formula & space group & theory & result \\
\hline
Mg3MnTe4 & Pmn21 & r²SCAN+rVV10 & √⟨u_a²⟩ of Te at 298 K 0.132 angstrom; √⟨u_b²⟩ of Te at 298 K 0.132 angstrom; rms displacement of Te along c at 298 K 0.133 angstrom \\
zirconium sulfocarbide MAX phase & - & DFT (r2SCAN) & rms displacement of Zr along c at 298 K 0.051 angstrom; 298 K rms displacement ⟨u_⊥c²⟩^(1/2) of zirconium atoms 0.056 angstrom; rms displacement of C along c at 298 K 0.068 angstrom; 298 K rms displacement ⟨u_⊥c²⟩^(1/2) of carbon atoms 0.063 angstrom; rms displacement of S along c at 298 K 0.060 angstrom; 298 K rms displacement ⟨u_⊥c²⟩^(1/2) of sulfur atoms 0.064 angstrom \\
MgMnSiO4 & Pnma & r²SCAN+U & √⟨u_a²⟩ of Si at 298 K 0.068 angstrom; √⟨u_b²⟩ of Si at 298 K 0.065 angstrom; rms displacement of Si along c at 298 K 0.056 angstrom; √⟨u_a²⟩ of O at 298 K 0.082 angstrom; √⟨u_b²⟩ of O at 298 K 0.077 angstrom; rms displacement of O along c at 298 K 0.071 angstrom \\
Cu$_{2}$Ti & Cmcm, no. 63 & DFT (r2SCAN) & √⟨u_a²⟩ of Ti at 298 K 0.071 angstrom; √⟨u_b²⟩ of Ti at 298 K 0.074 angstrom; rms displacement of Ti along c at 298 K 0.078 angstrom; √⟨u_a²⟩ of Cu at 298 K 0.076 angstrom; √⟨u_b²⟩ of Cu at 298 K 0.080 angstrom; rms displacement of Cu along c at 298 K 0.084 angstrom \\
Au$_{3}$K$_{3}$Sb$_{2}$ & R-3m, no. 166 & r²SCAN+rVV10 & rms displacement of K along c at 298 K 0.191 angstrom; 298 K rms displacement ⟨u_⊥c²⟩^(1/2) of potassium atoms 0.162 angstrom; rms displacement of Au along c at 298 K 0.170 angstrom; 298 K rms displacement ⟨u_⊥c²⟩^(1/2) of gold atoms 0.158 angstrom; rms displacement of Sb along c at 298 K 0.114 angstrom; 298 K rms displacement ⟨u_⊥c²⟩^(1/2) of antimony atoms 0.136 angstrom \\
YMnS3 & Pnma & DFT (r2SCAN) & √⟨u_a²⟩ of S at 298 K 0.096 angstrom; √⟨u_b²⟩ of S at 298 K 0.092 angstrom; rms displacement of S along c at 298 K 0.092 angstrom \\
Ca$_{2}$N$_{2}$F & C2/c, no. 15 & DFT (r2SCAN) & √⟨u_a²⟩ of Ca at 298 K 0.085 angstrom; √⟨u_b²⟩ of Ca at 298 K 0.099 angstrom; rms displacement of Ca along c at 298 K 0.084 angstrom; √⟨u_a²⟩ of N at 298 K 0.094 angstrom; √⟨u_b²⟩ of N at 298 K 0.091 angstrom; rms displacement of N along c at 298 K 0.088 angstrom \\
orthorhombic palladium monosilicide & - & DFT (r2SCAN) & √⟨u_a²⟩ of Pd at 298 K 0.068 angstrom; √⟨u_b²⟩ of Pd at 298 K 0.082 angstrom; rms displacement of Pd along c at 298 K 0.069 angstrom; √⟨u_a²⟩ of Si at 298 K 0.075 angstrom; √⟨u_b²⟩ of Si at 298 K 0.077 angstrom; rms displacement of Si along c at 298 K 0.074 angstrom \\